HISS gives the V_Si–Ti_Si complex in 4H-SiC (Si h site and Si k site, spin polarization 2 μB at q=0, 3 μB at q=-1, metastable atomic arrangement at q=0) (remark: the same atoms are lower as another defect; may be a broken-symmetry spin state; the spin is unsure; the pair isn't bound at some charges; such values missed their lab check) an emission FWHM at 0 K for electron capture in charge state 0 of 0.34 eV and a luminescence band width at 0 K for capture of a hole by the defect with charge -1 of 0.38 eV.
harmonic transition-state theory on optB88-vdW//rev-vdW-DF2 predicts that the reaction MoH2Cp2* → MoH2(cyclo[CCHCHCHCH])(Cp)* + H* on Si-terminated tetragonal MoSi2(112) precovered with 19.4 Mo per nm² (1.65 nm² cell) (remark: the same calculation in rev-vdW-DF2 missed its lab check on clean surfaces' barriers; may be too fast, as any rise to the separated fragments isn't counted) has a log10 of the reactive sticking probability at 300 °C of 0.0.
r2SCAN with semicore states gives an In atom (bonded to 5 O at 2.05 to 2.19 Å) in amorphous In-Ga mixed oxide with a molar In-to-Ga ratio of 1:5 (quenched structure 5, no defects) (remark: such values missed their lab check, which had only other elements; a learned potential made the glass) a QCC C_Q for In-115 of 153 MHz.
RPBE at r2SCAN's lattice predicts that Se on As's site next to Si on As's site in zinc-blende GaAs [F-43m] (charge 0, Cs symmetry, local vibrational mode: the 2nd highest of 3) has a harmonic vibrational frequency (64-site supercell, single k-point) of 405 cm^-1.
G0W0@ωB97X-D3(BJ)//ωB97X-D3(BJ) gives gaseous GeMeF2 (name: difluoro(methyl)germanium) (remark: not checked against measurements) a binding energy of the occupied level numbered 1 from the HOMO, degenerate sets counted once of 9.7 eV, a binding energy of the occupied level numbered 2 from the HOMO, degenerate sets counted once of 12.8 eV, a binding energy of the occupied level numbered 3 from the HOMO, degenerate sets counted once of 13.5 eV, a binding energy of the occupied level numbered 4 from the HOMO, degenerate sets counted once of 14.4 eV, a binding energy of the occupied level numbered 5 from the HOMO, degenerate sets counted once of 14.7 eV and a binding energy of the occupied level numbered 6 from the HOMO, degenerate sets counted once of 14.8 eV.
r2SCAN+rVV10//rev-vdW-DF2 gives MoOCl3 adsorbed on Mo(110) precovered with 10.7 Si per nm² (1.12 nm² cell) (remark: the same calculation in rev-vdW-DF2 missed its lab check on clean surfaces; the surface itself rearranges) a chemisorption or physisorption energy (negative if bound) of -2.81 eV.
rev-vdW-DF2 predicts that C2H5* on Al-terminated D0₂₃ (tI16) ZrAl3(110) (remark: this method missed its lab check) has a formation energy referenced to gas-phase CH4 and H2 of 0.95 eV.
r2SCAN predicts that N on O's site next to Sr on Hf's site in monoclinic HfO2 [P21/c] (charge -1, on the O site with 3 Hf at 2.04 to 2.14 Å) (remark: such values missed their lab check, which had only other elements; the frozen core may make Hf's shifts 10 to 20% too large) has a Hf 4f initial-state CLS (binding-energy scale, perfect-crystal reference) of one atom at a distance of 2.4 Å from the defect centre of -0.58 eV, a Hf 4f initial-state CLS (binding-energy scale, perfect-crystal reference) of one atom at a distance of 2.6 Å from the defect centre of -0.38 eV and a Hf 4f initial-state CLS (binding-energy scale, perfect-crystal reference) of one atom at a distance of 3.5 Å from the defect centre of -0.06 eV.
binary-encounter-Bethe (BEB) theory on Hartree-Fock orbitals with an ωB97M-V threshold gives gaseous GaOBr (name: bromooxogallium) (remark: this method missed its lab check) a maximum total ionisation cross section by electron impact of 8.16 Å².
binary-encounter-Bethe (BEB) theory on G0W0 levels//ωB97X-D3(BJ) predicts that gaseous InMe(nPr) (name: methyl(propyl)indium) (remark: not checked against measurements) has a 50 eV total electron ionisation (EI) cross-section of 16.8 Å², a 70 eV total electron ionisation (EI) cross-section of 17.5 Å², a 100 eV total electron ionisation (EI) cross-section of 16.9 Å², a 200 eV total electron ionisation (EI) cross-section of 13.4 Å², a 500 eV total electron ionisation (EI) cross-section of 7.89 Å² and a 1000 eV total electron ionisation (EI) cross-section of 4.81 Å².
rev-vdW-DF2//r2SCAN+rVV10 gives the removal of one surface atom as CoO(g) on O-covered CoSi2(111), Si-Co-Si trilayer terminated (8.2 O per nm², starting from the bare surface) (1.10 nm^2 surface supercell) (remark: not checked against measurements; a rebuilt layer, which a real surface needn't reach; an upper bound) a lowest removal energy found among the sites, with any ligands supplied by the surface of 7.87 eV.
DD-RSH-CAM + a hydrogenic model with r2SCAN's band mass predicts that a Li_Pb center in clausthalite (PbSe) (remark: spin-orbit coupling matters here, and is left out; this method missed its lab check) has an ε(0/−1) − E_v of 0.00 eV and an E_c − ε(0/−1) of 0.54 eV.